amorphous HfO2 surface with an OH density of 6.7 nm⁻², reaction Ge2H6 → Ge2H5* + H* (with the H going to the surface's O), A = 1.19 nm², P = 10 Pa by transition-state theory on HSE06-D3(BJ)//r2SCAN+rVV10 (remark: r2SCAN+rVV10 missed its lab check on sticking probabilities; one patch of a glass that a learned potential made; other bonds change too; the product can fall back, so it assumes a further step that takes 1 s; with estimated vibrations) => log10 of the net rate per site in s⁻¹ at 150 °C, for this reaction in the absence of competing ones -7.1, log10 of the net rate per site in s⁻¹ at 250 °C, for this reaction in the absence of competing ones -8.2, log10 of the net rate per site in s⁻¹ at 350 °C, for this reaction in the absence of competing ones -9.0, log10 of the net rate per site in s⁻¹ at 450 °C, for this reaction in the absence of competing ones -9.6